Calculated properties

## Au<sub>5</sub>Sc<sub>3</sub> in P-62m
DFT-r2SCAN results
calculated electronic band gap: 0.00 eV

## AlScSr2Se5 in Cmc21
r2SCAN+rVV10 results
average partial charge on strontium by Bader partitioning: 1.52 e
average partial charge on scandium by Bader partitioning: 1.81 e
average partial charge on aluminum by Bader partitioning: 2.22 e
average partial charge on selenium by Bader partitioning: -1.41 e